Calculated properties

Ta3W3Mo2 [P-1], neutral Mo-on-Ta antisite (next to 2 Mo and 6 W), 32-atom cell, from the pure elements
functional: r2SCAN+SOC
remark: doubtful: it includes the strain energy of another functional's geometry
energy of formation: 0.2 eV